[DFT (r2SCAN)] O vacancy with added H near the interface of orthorhombic Hf₀.₅Zr₀.₅O₂(100) on amorphous SiO₂, distance from interface 1 into the amorphous SiO₂: 5.7 Å (remark: one site in one model; a metastable level in HSE06; the passivant doesn't stay bonded at the defect; includes a wider rearrangement of the stack; its depth differs with its charge; the same calculation in HSE06 missed its lab check): (+3/+2) charge transition level above the VBM of orthorhombic Hf₀.₅Zr₀.₅O₂ = 2.64 eV
[HSE06 ΔSCF on r2SCAN+rVV10 geometries] hydroxyl-covered monoclinic HfO₂(001) with a bridging OH density of 7.6 × 10¹⁴ cm⁻², surface O atom (bonded to 2 Hf, and to Mo of the adsorbate; 0.1 Å below the adsorbate-free surface's top heavy atom) beside intact adsorbed MoF6, coverage = 0.95/nm2 (remark: its lab check passed, but had no case like this; at best metastable, as a reacted form is lower): O 1s core-level binding energy (CLBE, from the surface's pre-adsorption vacuum level, aligned to one measured peak) = 536.43 eV, O 1s BE shift from the substrate signal = 1.12 eV
[optB86b-vdW on r2SCAN geometries] trigonal Nb₂N (P-31m, no. 162), Be dissolved, chemical potentials bounded by the elemental phases or spontaneous vacancy formation, competing compounds not considered (remark: not checked against measurements): Q_int (equilibrium, Nb-rich, from the most stable site) = 2.92 eV, Q_int (equilibrium, N-rich, from the most stable site) = 3.14 eV
[DD-RSH-CAM] cubic Ga₃AlP₄ (P-43m, no. 215), substitutional Mo on the Al site (Mo_Al), ordered alloy: zero-phonon transition energy for electron capture by the q = +1 defect = 1.19 eV, relaxation energy for electron capture in charge state +1 = 0.11 eV, photoluminescence peak energy for radiative recombination of a conduction-band electron with the defect in charge state +1 = 1.08 eV, emission bandwidth at 300 K for electron capture by a center of charge +1 = 0.18 eV
[RPBE//rev-vdW-DF2] AlH(CH3)2 adsorbed on Al-terminated γ-TiAl(110) precovered with 3.7 CH3CH(CH3)O per nm², slab area 1.37 × 10⁻¹⁴ cm² per cell (remark: the same calculation in rev-vdW-DF2 missed its lab check on clean surfaces; an adsorbed state may be short-lived; the search may have missed a lower arrangement of the layer; it binds differently on the clean surface): change in adsorption energy relative to the clean surface (positive = weaker binding) = 0.61 eV
[DD-PBE0 on HSE06 geometries] baddeleyite (ZrO₂), substitutional Ru on the Zr site (Ru_Zr), charge -3, spin 1/2, about C1 symmetry, nucleus: Zr with 7 O at 2.12 to 2.30 Å and 1 Ru at 2.68 Å, 2.68 Å from the atom with the most spin (remark: hardly checked against measurements for such a metal; this charge is never the stable one; the isotropic part is numerically unsure by about 3 MHz; the isotropic part lacks core polarization): ⁹¹Zr isotropic hyperfine coupling constant = 0.01 MHz
[ωB97X-D3(BJ)] gas-phase protolysis Co(Me-amd)2 + HCl → Co(Me-amd)Cl + HMe-amd, HMe-amd: N,N'-dimethylacetamidine, Me-amd: N,N'-dimethylacetamidinate: reaction entropy change ΔS at 298 K and a pressure of 1 bar = 49.3 J/(mol K), zero-point energy difference (products minus reactants) = 14.9 kJ mol⁻¹
[RPBE//rev-vdW-DF2] CH₂ on MeCp-covered Ru(0001) (MeCp coverage 1.9 nm⁻²), slab area 1.59 × 10⁻¹⁴ cm² per cell (remark: the same calculation in rev-vdW-DF2 missed its lab check on clean surfaces): formation energy relative to CH₄(g) and H₂(g) = 1.07 eV